Computed values

Formula, Symmetry, System, observed, Method, Remark, Magnetic moment [μB/atom]
FeInO4, "P21/c, #14", same cell size and shape as RuInO4, -, GGA-PBEsol, -, 0.50
CoNi3, "P63/mmc, #194", ε_biax = -2.4% in the (0001) plane, "unstrained CoNi3 (Fm-3m): saturation moment per atom = 0.9 μB (extrapolated to 0 K and infinite field, magnetic induction)", HSE, -, 1.09
Ta3VCrN5, R3m, -, -, HSE, -, 0.44
Al4Fe2IrRh, P4/mmm, on the lattice of Ti4Fe2IrRh, -, N12, -, 0.00
Cr2Cu2S5Sr2Te, "Pm, #6", same cell size and shape as Ba2Cu2Cr2TeS5, -, GGA-PBEsol, -, 0.50
AlMn, "P4/mmm, #123", ↑↑↓, -, HSE, -, 0.44
BiFeO6SrZr, "R3, #146", -, -, HSE, not the ground state, 0.50
FeNiPt10, "P2/m, #10", -, -, r²SCAN+rVV10, not the ground state, 0.55
CoAg, R-3m, spins alternating (10-11) planes, -, GGA-PBEsol, -, 0.00
GeMn6Zn, "P-6m2, #187", -, -, GGA-PBEsol, -, 0.76
Np3Se4, "I-43d, #220", +1.2% axial strain in the [001] direction, -, DFT-LDA, -, 1.85
C8CrTa4WZr2, "P-1, #2", ε_biax = -1.5% in the (001) plane, -, OFR2, -, 0.12
Np2Te5, "P42/nmc, #137", +0.5% axial strain in the [110] direction, -, GGA-PBEsol, "doubtful: the k-mesh, or the interpolation on it, may be too coarse", 0.92
AlCr2O6Sb, "R3, #146", -, -, r²SCAN+rVV10, -, 0.60
Mn2CoPdNi2, P4/mmm, at 4 GPa, -, r²SCAN, -, 1.93
As2Cu3O8, "P-1, #2", -0.75% axial strain in the [100] direction, -, HSE, not the ground state, 0.23
Cu2MnS3SeSi, "Cm, #8", pressure: 7.5 GPa, -, GGA-PBEsol, -, 0.62
CoNb4NiW2, "R-3m, #166", ε_biax = +1% in the (0001) plane, -, GGA-PBEsol, -, 0.10
SrLaVO4, I4mm, -, -, HSE, -, 0.29
CuNiRh4, "P3m1, #156", -, -, WC, -, 0.26
CaCoO8S2, "C2/m, #12", -, -, PBEsol+U, -, 0.25
LaMn2GeSi, I4mm, spins ferromagnetic, -, WC, -, 0.71
Li2PbMnCl6, P-1, spins parallel, -, HSE06+SOC, -, 0.50
FeGe2Nb, "Pmmn, #59", up-down-up-down spin configuration, -, r²SCAN, -, 0.00
EuS4Ta, "C2/c, #15", -, -, GGA-PBEsol, -, 1.02
Al4CoNi2Ta, "P4/mmm, #123", -, -, GGA-PBEsol, -, 0.11
Al2Ir3Mn, "P-3m1, #164", pressure: 15 GPa, -, r²SCAN, -, 0.69
MnRbSb, "P4/nmm, #129", -, -, GGA-PBEsol, -, 0.00
CrHg5Ni2O8, "P4/mmm, #123", -, -, GGA-PBEsol, doubtful: it relaxed to a cell whose proportions differ from the given one's by over 8%, 0.24
MoNb2S8V, "Pmm2, #25", -, -, r²SCAN+D3(BJ)-ATM, -, 0.19
CuAl2O4, Fd-3m, -0.5% uniaxial strain along [111], -, GGA-PBEsol, -, 0.14
BaIrGeO6, P312, -, -, optB88-vdW, -, 0.16